Crystal & Case & Method & Remark & Initial-state O 1s core-level shift (CLS) from the mean O binding energy in the defect-free film [eV] & ΔE_B(O 1s, initial state) with respect to the same site in the defect-free cell [eV] \\
\hline
amorphous 1:3:6 indium-gallium-zinc oxide & O atom (bonded to 3 Zn; 3.77 Å from the defect) at an O vacancy (charge 0; the missing O was bonded to 1 Ga and 3 Zn; nearest metals Ga at 1.6 Å, Zn at 1.6 Å, Zn at 2.1 Å, Zn at 2.4 Å and Ga at 3.4 Å) & r²SCAN & not checked against measurements; a learned potential made the glass; with the core hole its sign may differ & -0.53 & 0.30 \\
amorphous 1:4:1 indium-gallium-zinc oxide & O atom (bonded to 1 In and 2 Ga; 3.20 Å from the defect) at an O vacancy (charge +2; the missing O was bonded to 3 Ga; nearest metals Ga at 2.4 Å, Ga at 2.8 Å, Ga at 2.9 Å, Ga at 3.2 Å and Ga at 3.3 Å) & r²SCAN & not checked against measurements; a learned potential made the glass; includes a lasting rearrangement of the glass; without the cell's charged background, about 0.2 eV higher per unit of positive charge; with the core hole its sign may differ & -0.34 & -0.29 \\